Calculated properties

[HISS] oxygen vacancy with incorporated fluorine near the interface between amorphous Al2O3 and the amorphous InGaZnO4 beneath it, z = 1.4 Å into amorphous Al2O3, with z = 0 at interface 2 (remark: one site in one model; a nearby site is lower; a lower state of another sort isn't counted; a lower structure may be missing; not checked against measurements): defect passivation energy, F2 molecule reference, mid-gap Fermi level of amorphous InGaZnO4 (negative = energy released) = -3.73 eV, passivation reaction energy with HF as source and 1/2 H2 as by-product, EF at mid-gap of amorphous InGaZnO4 (negative if exothermic) = -0.69 eV
[r2SCAN] oxygen vacancy with incorporated fluorine near the interface between amorphous HfO2 and the amorphous InGaZn4O7 beneath it, z = 2.7 Å into amorphous InGaZn4O7, with z = 0 at interface 1 (remark: one site in one model; includes a wider rearrangement of the stack; a lower structure may be missing; not checked against measurements): defect passivation energy, F2 molecule reference, mid-gap Fermi level of amorphous InGaZn4O7 (negative = energy released) = -3.06 eV, passivation reaction energy with HF as source and 1/2 H2 as by-product, EF at mid-gap of amorphous InGaZn4O7 (negative if exothermic) = -0.25 eV
[HISS] defect complex V_O + 2 F near the heterointerface of an amorphous Al2O3 film on amorphous InGaZn4O7, z = 0.4 Å into amorphous Al2O3, with z = 0 at interface 2 (remark: one site in one model; a nearby site is lower; a lower state of another sort isn't counted; includes a wider rearrangement of the stack; an unsure charge correction; a lower structure may be missing; not checked against measurements): defect passivation energy, F2 molecule reference, mid-gap Fermi level of amorphous InGaZn4O7 (negative = energy released) = -5.58 eV, passivation reaction energy (negative if exothermic) from 2 HF, releasing H2, Fermi level at mid-gap of amorphous InGaZn4O7 = 0.50 eV
[HSE06] V_O + F near the interface of a-SiO2 on a-InGaZnO4 (model 2), z = 0.5 Å into amorphous InGaZnO4, with z = 0 at interface 2 (remark: one site in one model; the defect moves or rebonds away from this site; a lower structure may be missing; not checked against measurements): defect passivation energy, F2 molecule reference, mid-gap Fermi level of amorphous InGaZnO4 (negative = energy released) = -2.74 eV, passivation reaction energy with HF as source and 1/2 H2 as by-product, EF at mid-gap of amorphous InGaZnO4 (negative if exothermic) = 0.17 eV